Simulation summary

compound; system; functional; dNN(Se–Sb) at q = 0 [angstrom]; Se displacement from the ideal lattice site, charge state 0 [angstrom]
rhombohedral Sb₂Te₃; Se replacing Te, substitutional site 3a, coordination number 6 with Sb ligands, mean bond length at the site 3.17 Å; DD-RSH-CAM; 3.06; 0.02